Simulation summary

r2SCAN+rVV10 gives BiZr$_4$Te$_3$ (Pmmn) an interband ε2 (3 eV) of 11 and an interband ε2 (5 eV) of 9.0.

r²SCAN predicts that Sc$_6$NiBi$_2$ (P-62m) has an interband ε2 (0.5 eV) of 32, an interband ε2 (0.75 eV) of 27, an interband ε2 (1 eV) of 24, an interband ε2 (1.25 eV) of 23, an interband ε2 (1.5 eV) of 20 and an interband ε2 (2 eV) of 12.

r²SCAN gives Ca2La2Pd3 (R-3m) an interband ε2 (3 eV) of 6.1 and an interband ε2 (5 eV) of 6.6.

r²SCAN predicts that La$_2$RuIr$_3$Sb$_4$ (P-4m2) has an interband ε2 (3 eV) of 11 and an interband ε2 (5 eV) of 8.5.